bcc Mo(110) / one sheet of graphene / hcp Ru(0001) junction, layers from the bottom up, 17:24:18 surface unit cells, at most 2.6% strain, close-packed rows turned 5° then 29° layer by layer, zigzag rows for the sheet
functional: r2SCAN+rVV10
remark: an idealized interface; a layer is distorted or partly rebuilt
interlayer spacing (between the lower Mo and the graphene): 2.56 Å
shortest Mo-C distance (between the lower Mo and the graphene): 2.23 Å

monoclinic (P21/c) ZrO$_2$ with Al on 12.5% and Ti on 6.25% of cation sites and compensating vacancies on 3.12% of O sites, zero stress, one Zr$_{26}$Al$_4$Ti$_2$O$_{62}$ special quasirandom structure (SQS)
functional: DFT (LDA)
remark: not checked against measurements
mean optical permittivity: 5.09

gas-phase reaction CH3CHCCCH2 → CH2CHCCCH2 + H
functional: a collision-limit estimate on ωB97M-V//PBE0-D3(BJ) with Lindemann falloff
remark: not checked against measurements
log10 of an upper bound on the rate constant in s⁻¹ (300 °C, in 100 Pa of N2): -12.8

c-Si, Gd at a substitutional site, charge state +1, off-center Gd, free-carrier scattering neglected, defect concentration 1×10²⁰ cm⁻³
functional: HSE06 (partly with r2SCAN force constants) + T-matrix and Boltzmann transport
remark: the same calculation in r2SCAN missed its lab check on dopants that give free carriers; from a small supercell, whose images affect the defect strongly
lattice thermal conductivity at 300 K (with only the defect's mass change): 68.4 W/(m K)
lattice thermal conductivity at 300 K (with only the defect's force-constant change): 73.1 W/(m K)

a-Si$_3$N$_4$ with 4.3 NH$_2$/nm² and 4.3 NH/nm², reaction [C4H11N]* + MoO2Cl2 → [C4H11N]·MoO2Cl2 at a full inhibitor layer of butylamine (bound by BuNH2 → C4H11N*; 1.7 per nm²), supercell area 1.16 nm², p$_{gas}$ = 10 Pa
functional: transition-state theory on optB88-vdW//r2SCAN+rVV10
remark: not checked against measurements; an unconfirmed saddle; its edge-sharing tetrahedra may be unusually reactive; one patch of a glass that a learned potential made; the slab has a lower form; with estimated vibrations
Arrhenius activation energy of the reaction from the adsorbed state (400 °C): 0.76 eV
log10 of the rate constant of the reaction from the adsorbed state in s⁻¹ (400 °C): 7.5
log10 of the reverse rate constant in s⁻¹ (400 °C): 9.5
log10 of the reaction probability per collision (400 °C): 0.0

reaction Ti(N(CH3)2)2Cp(NH)* → Ti(N(CH3)2)Cp(NH)* + N(CH3)2* on N/Ti-terminated TiN(100)
functional: rev-vdW-DF2
Ti-N distance in the transition state (breaking bond): 2.72 Å
magnitude of the transition state's imaginary frequency (rigid slab): 77 cm-1
net Bader charge on the adsorbate in the transition state: -0.83 e
zero-point correction to the forward barrier: 0.01 eV

Pca2₁ ZrO$_2$ with 3.12% Sr on cation sites, compensated by vacancies on 1.56% of O sites, zero stress, one Zr$_{31}$SrO$_{63}$ special quasirandom structure (SQS)
functional: r2SCAN+rVV10
remark: not checked against measurements
lattice constant a: 5.281 Å
lattice constant b: 5.066 Å
lattice constant c: 5.106 Å

N + Ti system (two neutral atoms in free space), lowest electronic state found, interaction energy divided by the bare nuclear Coulomb repulsion
functional: scalar-relativistic r2SCAN
remark: not checked against measurements; r2SCAN's free Ti atom has a configuration that isn't the lowest in CCSD(T)
screening function (0.7 Å apart): 0.0361
screening function (0.8 Å apart): 0.0222
screening function (0.9 Å apart): 0.0132
screening function (1 Å apart): 0.00722
screening function (1.1 Å apart): 0.00326
screening function (1.2 Å apart): 0.000522